Simulation summary

We ran r2SCAN+rVV10 on dimethylbis(methylcyclopentadienyl)hafnium adsorbed on amorphous Al<sub>2</sub>O<sub>3</sub> with 7.2 OH/nm² (surface cell area 2.22 nm²) (remark: includes a surface proton's move; one patch of a glass that a learned potential made; the slab has a lower form) and found that its nearest-neighbor distance from the molecule's C to surface H is 2.23 Å and its total Bader charge of the adsorbed molecule is 0.01 e.

We ran r2SCAN-D4/SMD//B3LYP-D4 on the aqueous cleavage of the Si-N bond of Si(NH2)2(OH)-NHSiH3 (a cluster model of silicon nitride) by HF with H3O⁺ (3 further explicit waters, etchant at 1 mol/L, its parts already together, a second alternative to the lowest path found, associative path) (remark: this method missed its lab check; ωB97M-V's Si-N barriers are far below those from measured etch rates) and found that its largest free energy barrier at 25 °C measured from the reactants or any preceding minimum is 38.7 kJ/mol.